| Crystal | Symmetry | Theory | Excess of the least direct gap over the band gap by DD-r2SCANH [eV] |
|---|---|---|---|
| GaSr₆N₅ | P6₃/mcm, no. 193 | DD-r2SCANH with spin-orbit coupling | 0.00 |